First-principles data

At the rVV10 level, the neutral point defect Va_Cu in Au1 Cu1 F5 (C2/c) (28-site supercell, all Δμ = 0 relative to the elemental phases) shows an E_form of 4.20 eV.
At the DFT (PBEsol) level, the neutral point defect Va_Cr in Cr1 Ir5 (Amm2) (Cr-rich case, periodic cell with 36 atoms) shows an E_form of 2.80 eV.
According to vdW-DF2, the neutral point defect Va_Si (site 2 of 2) in As4 Be1 Mg1 Si2 (I-4) (64-site supercell, all Δμ = 0 relative to the elemental phases) (remark: doubtful: it includes the strain energy of another functional's geometry) has an E_form of 2.60 eV.
At the r²SCAN+D3(BJ)-ATM level, the neutral point defect Va_Ag (next to 4 Ag, 8 Ba and 2 Pd) in Ag5 Ba6 Pd1 (C2/m) (36-site supercell, all Δμ = 0 relative to the elemental phases) shows an E_form of 0.41 eV.
According to r2SCAN meta-GGA, the neutral point defect Va_Hf (11-fold site) in Bi2 Hf6 Si1 (P31m) (27-site supercell, all Δμ = 0 relative to the elemental phases) has an E_form of 1.24 eV.
According to r2SCAN meta-GGA, the neutral point defect Va_Ga in Al1 Au2 Ga1 Y1 (P4/nmm) (30-site supercell, all Δμ = 0 relative to the elemental phases) has an E_form of 1.45 eV.
At the WC level, the neutral point defect Cu_i in Pb4 Sn1 Te5 (Immm) (30-site supercell, all Δμ = 0 relative to the elemental phases) (remark: doubtful: it includes the strain energy of another functional's geometry) shows an E_form of 1.35 eV.
According to HSE06+D3(BJ), the neutral point defect S_i in Pt3 S3 Se1 Te2 (P3m1) (36-site supercell, all Δμ = 0 relative to the elemental phases) (remark: doubtful: it includes the strain energy of another functional's geometry) has an E_form of 0.62 eV.